* pristine Ru(0001), tricarbonyl(trimethylenemethane)ruthenium adsorbed on a full inhibitor layer of benzaldehyde (bound by benzaldehyde → C7H5O* + ½ H2; 2.5 per nm²), less one molecule per cell,, surface cell area 1.57 nm²: r2SCAN+rVV10 (remark: it binds more strongly between the inhibitors) shortest adsorbate–surface H–Ru distance (H of the adsorbate, Ru of the surface) 2.73 Å, Ru height of the precursor above the pristine layer's top heavy atom 2.8 Å, Bader net charge of the adsorbate -0.06 e